Simulation summary

adsorbate-free W(110) against non-crystalline Si3N4 with 4.3 NH2 and 4.3 NH per square nanometre, initial uptake of Mo(C6H6)2 after the inhibitor acetic acid (100 Pa; a layer with a one-molecule gap in each cell wherever it stays), precursor at 10 Pa by transition-state theory on r2SCAN+rVV10 (no better than guessing on published processes) (remark: this method missed its lab check on sticking probabilities; first steps on ideal surfaces, not a film's selectivity; one patch of a glass that a learned potential made; the slab has a lower form; this approach missed its lab check on selectivity; uptake on Si3N4 is rough; uptake on W(110) is rough) => orders of magnitude by which uptake on W(110) is faster than on Si3N4 at 150 °C -29.8, orders of magnitude by which uptake on W(110) is faster than on Si3N4 at 250 °C -24.2, orders of magnitude by which uptake on W(110) is faster than on Si3N4 at 350 °C -20.3